Calculated properties

Q: What does r2SCAN meta-GGA give for an O atom (bonded to 3 In; 1.54 Å from the defect) at interstitial H (charge -1; as a hydroxyl; nearest metals Ga at 2.3 Å, In at 2.7 Å, In at 2.8 Å, In at 2.9 Å and In at 3.1 Å) in amorphous In-Ga oxide (In:Ga = 3:1) (remark: such values missed their lab check; a learned potential made the glass; metals trap two of the electrons, and in HSE06 such forms are almost never as stable as charge +1; includes a lasting rearrangement of the glass)?
A: The NQCC C_Q for ¹⁷O is 4.73 MHz and the EFG tensor asymmetry is 0.82.

Q: What does BEEF-vdW on rescaled rev-vdW-DF2 geometries give for O migration (inward) at IrSi(011) (Si termination) (axes b < a < c, the most weakly bound atom of an adsorbed layer of 5.1 O atoms/nm² (4 per cell), with the others left on the surface, from its most stable site on the surface to that up to 2.15 Å deep) (remark: not checked against measurements; the layer reconstructs the surface, and other reconstructions may be lower; metastable, as a structure with a displaced host atom lies lower; a whole plane shifted sideways, so it may depend on the slab's size; the saddle leads to a state with another adatom moved)?
A: The effective barrier for the overall process, ZPE not included is 1.27 eV.

Task: estimate the DD-r2SCAN result for C on Si's site next to C on Si's site in alpha-quartz SiO2 (space group P3221) (in its lowest form at each charge) (remark: depends on the cell's size; the pair may not be bound; not checked against measurements).
Answer: relaxation volume of the defect with charge 0 -62.9 Å^3, rate of change of formation energy with (001) in-plane biaxial tensile strain at charge 0 242 meV/%, dE_f/dε for uniaxial stress ∥ [100] (ε > 0 in tension, q = 0, min. over orientations) 74 meV/% and highest slope of formation energy vs. tensile strain among defect orientations, uniaxial stress along [100], charge 0 143 meV/%

Q: What does rev-vdW-DF2 give for the band of the rock of CH3 bonded to Si (mixed with the antisymmetric Si-C stretch of CH3 bonded to Si; the 2nd highest in wavenumber of 3 such; 2 modes per cell) at the reacting site before the step Cl* + SiMe3* → SiMe3Cl (earlier: SiMe3Cl dissociates at its bond to Cl) on adsorbate-free Ir(111) (1.0 nm² cell) (remark: such values missed their lab check in r2SCAN+rVV10)?
A: The mean harmonic wavenumber weighted by IR intensity is 713 cm-1.

Q: What does r2SCAN+rVV10//rev-vdW-DF2 give for chlorine-assisted abstraction Si₂H₆* + Cl* → SiH₃SiH₂* + HCl* on Ru(0001) precovered with 5.9 Cl per nm² (1.02 nm² cell) (remark: the same calculation in rev-vdW-DF2 missed its lab check on clean surfaces' barriers; an adsorbate has partly split; it may split as it lands; the barrier may be too high, as the path starts above the reactants' lowest state; a lower path, on which other bonds change too, may exist; the barrier may be too low, as DFT didn't follow the whole path)?
A: The energy barrier measured from the isolated adsorbed reactants is 1.96 eV.

Q: What does DFT (PBEsol) give for Ga/La co-substituted wurtzite AlN with cation-site fractions of 16.7% Ga and 16.7% La (stress-free, one quasi-random Al32Ga8La8N48 cell, uniform polarization reversal through the layered hexagonal structure) (remark: the same calculation in r2SCAN+rVV10 missed its lab check; real films switch at far lower fields)?
A: The Ec,int from the path's maximum slope, forward direction is 37.3 MV/cm and the intrinsic coercive field from the maximum slope of the switching path, backward is 33.8 MV/cm.

Task: estimate the HSE06 hybrid DFT result for interstitial Sn in alpha-quartz GeO2 (space group P3121) (in the lowest form on its migration path) (remark: depends on the cell's size; a rival form or path lies close; not checked against measurements).
Answer: lowest principal value of the elastic dipole tensor for q = +4, EF = E_VBM (positive = expansive) -11.0 eV, intermediate principal value of the elastic dipole tensor (positive = expansive) for charge state +4, Fermi level at the VBM -6.6 eV and elastic dipole tensor, max. principal value (q = +4, EF at VBM, > 0 for expansion) -2.0 eV

Task: estimate the r2SCAN-D4/SMD//B3LYP-D4 with no outer waters result for the solution equilibrium [Sc(H₂O)₇]^3+ + C₆H₅O₇^3- <=> [Sc(C₆H₅O₇)(H₂O)₄] + 3 H₂O (water as solvent) (ligand, in any protonation state: citrate) (remark: the same calculation in ωB97M-V/SMD missed its lab check; the method's mean absolute error on like measurements is 10.1 log units).
Answer: log10 of the stability constant at 25 °C 33.2

Q: What does DFT (PBEsol) give for the band of the Si-H stretch of SiH bonded to three Si (4 modes per cell) beside the reacting site before the step SnCl4(g) → SnCl3* + Cl* (at two bonded surface atoms (bare Si and bare Si)) on Si(110) slab with H atoms on the remaining surface sites (1.3 nm² cell) (remark: not checked against measurements)?
A: The per-cell infrared absorption intensity for light polarized normal to the surface is 31 km/mol.

Q: What does r2SCAN meta-GGA give for the Mg_Hf-Hᵢ associate in m-HfO₂ (net spin 0 μB at charge +1 and 1 μB at charge 0) (remark: one charge is never the lowest (negative U); this method missed its lab check)?
A: The transition level ε(1+/0) measured from the VBM is 0.38 eV and the transition level ε(1+/0) measured down from the CBM is 4.21 eV.

Q: What does rev-vdW-DF2 give for the elementary step *SiClI → *SiI + *Cl on tetragonal-phase MoSi₂(110) with mixed Mo/Si termination (remark: this method missed its lab check)?
A: The activation energy from the adsorbed reactant is 0.46 eV.

Q: What does rev-vdW-DF2//r2SCAN+rVV10 give for the ligand transfer F* + Hacac → acac* + HF, which hands acac to a top Sn atom (originally bonded to 5 O and 1 F) on rutile SnO₂(110) fluorinated to a coverage of 9.3 F atoms/nm² (1.29 nm² cell) (remark: not checked against measurements; its electronic state is in doubt; sensitive to the slab's thickness; the product has a lower form)?
A: The reaction energy from the separated reactants to the separated products is 0.22 eV.

Task: estimate the r2SCAN with half a core hole result for an O atom (of a hydroxyl; neighbours Zn at 1.96 Å (which has 4 O), Zn at 2.01 Å (4 O), In at 2.28 Å (6 O); H at 0.981 Å; 0.98 Å from the defect) at interstitial H (charge +1; as a hydroxyl; nearest metals Zn at 2.5 Å, Zn at 2.5 Å, Ga at 2.5 Å, In at 2.7 Å and In at 3.2 Å) in amorphous In-Ga-Zn oxide (In:Ga:Zn = 2:1:2) (1 eV broadening, energy scale calibrated to ZnO's measured peak) (remark: not checked against measurements; a learned potential made the glass).
Answer: O K-edge peak absorption cross section (single peak) 1.52 Mb

Q: What does HISS give for Si_C in 3C-CSi (net spin 1 μB at charge +1 and 0 μB at charge 0) (remark: such values missed their lab check)?
A: The Franck–Condon shift dFC in charge state +1, from the geometry of charge state 0 is 0.39 eV, the Huang–Rhys factor in charge state +1, starting from the geometry of charge state 0 is 5.3, the effective phonon energy ħΩ in charge state +1, along the +1/0 configuration coordinate is 66 meV, the Franck–Condon shift dFC in charge state 0, from the geometry of charge state +1 is 0.46 eV, the Huang–Rhys factor in charge state 0, starting from the geometry of charge state +1 is 5.7 and the effective phonon energy ħΩ in charge state 0, along the +1/0 configuration coordinate is 76 meV.

Q: What does HSE06 hybrid DFT give for interstitial Mg in Ge4Se3S (space group P-1) (an ordered alloy) (remark: the guest may have taken a host atom's site)?
A: The shortest Mg–S bond length, q = 0 is 2.38 Å.

Q: What does r2SCAN ΔSCF give for the B_N-Mg_B associate in h-BN (at the measured lattice, charge +1, atom: N with 3 B at 1.47 to 1.48 Å and 1 Mg at 2.26 Å, 2.3 Å from the defect) (remark: such values missed their lab check)?
A: The N 1s BE shift vs. pristine crystal is 1.62 eV, the initial-state term of ΔEB(N 1s) (defective minus perfect crystal) is 1.75 eV and the core-hole screening component of the nitrogen 1s XPS chemical shift vs. the defect-free crystal is -0.13 eV.